Computed values

Ac₂H₄Te (R3̄m, no. 166); r²SCAN; electron DOS mass mde: 3.7 m_0; effective conduction band density of states (300 K): 1.8e+20 per cm³; energy of the next conduction band above the lowest one: 1.03 eV; hole effective mass: 1.1 m_0; hole DOS mass mdh: 2.7 m_0; effective density of states at the valence band edge at 300 K: 1.1e+20 per cm³
Cs2TlAl3F12 (R-3m); r²SCAN; electron DOS mass mde: 6.1 m_0; effective conduction band density of states (300 K): 3.7e+20 per cm³; energy of the next conduction band above the lowest one: 0.14 eV; hole effective mass: 13 m_0; hole DOS mass mdh: 20 m_0; effective density of states at the valence band edge at 300 K: 2.3e+21 per cm³
Al(NO₃)₃·6H₂O (C2/c, no. 15); r²SCAN+rVV10; electron DOS mass mde: 9.0 m_0; effective conduction band density of states (300 K): 6.7e+20 per cm³; energy of the next conduction band above the lowest one: 0.00 eV; hole DOS mass mdh: 22 m_0; effective density of states at the valence band edge at 300 K: 2.6e+21 per cm³; energy offset between the first and second valence bands: 0.00 eV
YAgSe2 (P-421m); r²SCAN; electron DOS mass mde: 0.41 m_0; effective conduction band density of states (300 K): 6.5e+18 per cm³; energy of the next conduction band above the lowest one: 0.24 eV; hole effective mass: 0.59 m_0; hole DOS mass mdh: 0.57 m_0; effective density of states at the valence band edge at 300 K: 1.1e+19 per cm³
C₁₄H₂₈CuN₂O₁₂S₂ (P1̄, no. 2); r²SCAN+rVV10; electron DOS mass mde: 15 m_0; effective conduction band density of states (300 K): 1.4e+21 per cm³; energy separation to the next conduction band of the same spin: 2.58 eV; energy of the opposite-spin conduction band minimum above the CBM: 2.59 eV; hole effective mass: 5.0 m_0; hole DOS mass mdh: 6.4 m_0
KRuO₄ (potassium perruthenate) (I4₁/a, no. 88); r²SCAN; electron DOS mass mde: 6.8 m_0; effective conduction band density of states (300 K): 4.4e+20 per cm³; energy separation to the next conduction band of the same spin: 0.30 eV; hole effective mass: 23 m_0; hole DOS mass mdh: 25 m_0; effective density of states at the valence band edge at 300 K: 3.2e+21 per cm³
Na2CuHgBr6 (P1); r²SCAN+rVV10; electron DOS mass mde: 9.8 m_0; effective conduction band density of states (300 K): 7.7e+20 per cm³; energy separation to the next conduction band of the same spin: 1.27 eV; hole effective mass: 8.0 m_0; hole DOS mass mdh: 7.7 m_0; effective density of states at the valence band edge at 300 K: 5.4e+20 per cm³
BaPrSn₂S₆ (Pmc2₁, no. 26); r²SCAN; electron DOS mass mde: 0.31 m_0; effective conduction band density of states (300 K): 4.4e+18 per cm³; energy of the next conduction band above the lowest one: 0.34 eV; hole effective mass: 5.1 m_0; hole DOS mass mdh: 4.0 m_0; effective density of states at the valence band edge at 300 K: 2e+20 per cm³
Ba₃Ce₂PuO₉ (P3̄m1, no. 164); r²SCAN; electron DOS mass mde: 39 m_0; effective conduction band density of states (300 K): 6.1e+21 per cm³; energy separation to the next conduction band of the same spin: 0.00 eV; energy of the opposite-spin conduction band minimum above the CBM: 0.01 eV; hole DOS mass mdh: 21 m_0; effective density of states at the valence band edge at 300 K: 2.4e+21 per cm³
KAg₃S₂ (Fd3̄m, no. 227); r²SCAN; electron DOS mass mde: 0.29 m_0; effective conduction band density of states (300 K): 4e+18 per cm³; energy of the next conduction band above the lowest one: 0.85 eV; hole effective mass: 1.8 m_0; hole DOS mass mdh: 3.0 m_0; effective density of states at the valence band edge at 300 K: 1.3e+20 per cm³
MgRuF₆ (R3̄, no. 148); r²SCAN; electron DOS mass mde: 27 m_0; effective conduction band density of states (300 K): 3.4e+21 per cm³; energy separation to the next conduction band of the same spin: 0.00 eV; hole effective mass: 46 m_0; hole DOS mass mdh: 25 m_0; effective density of states at the valence band edge at 300 K: 3.1e+21 per cm³
KMgBO₃ (P2₁3, no. 198); r²SCAN; electron DOS mass mde: 0.54 m_0; effective conduction band density of states (300 K): 1e+19 per cm³; energy of the next conduction band above the lowest one: 1.73 eV; hole effective mass: 6.2 m_0; hole DOS mass mdh: 20 m_0; effective density of states at the valence band edge at 300 K: 2.2e+21 per cm³
Fr₃Hg₂F₉ (P3̄m1, no. 164); r²SCAN; electron DOS mass mde: 2.6 m_0; effective conduction band density of states (300 K): 1.1e+20 per cm³; energy separation to the next conduction band of the same spin: 0.14 eV; hole effective mass: 3.3 m_0; hole DOS mass mdh: 4.4 m_0; effective density of states at the valence band edge at 300 K: 2.3e+20 per cm³
Ca₂FeTeO₆ (P1̄, no. 2); r²SCAN+U; electron DOS mass mde: 0.51 m_0; effective conduction band density of states (300 K): 9.1e+18 per cm³; energy separation to the next conduction band of the same spin: 0.91 eV; hole effective mass: 28 m_0; hole DOS mass mdh: 13 m_0; effective density of states at the valence band edge at 300 K: 1.1e+21 per cm³
Fr₂AsCl₅ (I4mm, no. 107); r²SCAN+rVV10; electron DOS mass mde: 1.9 m_0; effective conduction band density of states (300 K): 6.5e+19 per cm³; energy of the next conduction band above the lowest one: 0.58 eV; hole effective mass: 2.9 m_0; hole DOS mass mdh: 6.3 m_0; effective density of states at the valence band edge at 300 K: 3.9e+20 per cm³
MgCr2O4 (Fd-3m); r²SCAN+U; electron DOS mass mde: 1.4 m_0; effective conduction band density of states (300 K): 4.2e+19 per cm³; energy separation to the next conduction band of the same spin: 0.03 eV; hole effective mass: 3.5 m_0; hole DOS mass mdh: 3.9 m_0; effective density of states at the valence band edge at 300 K: 2e+20 per cm³